| crystal | system | theory | remark | result |
|---|---|---|---|---|
| β-Ga2O3 (C2/m) with Bi on 8.33% of the Ga sites (3.2×10²¹ cm⁻³) | periodic array of neutral dopants, site beside 6 O, at the undoped r2SCAN lattice, no spin-orbit coupling | DFT-r2SCAN | not checked against measurements | mean Bi-p state energy in the conduction band, E − E_VBM 6.44 eV; bottom of the Bi p level in the conduction band (above the valence band edge) 5.77 eV; upper edge of the Bi p band in the conduction band, relative to the VBM 7.39 eV; filling fraction of the Bi p level lying in the CB 0.0 %; share on Bi of the Bi p level in the conduction band 29 % |
| WSe2 stack of 6 layers with layer stacking AbA BcB CaC AbA CaC BcB, sites lettered from the bottom | site letters run upward through the stack, cations lowercase and anions uppercase | r²SCAN+rVV10 | - | unit-cell parameter frozen at the single-layer value 3.303 Å; ΔV (top vacuum − bottom vacuum) -49.2 mV; P_2D (out of plane, positive upward) -0.436 pC/m |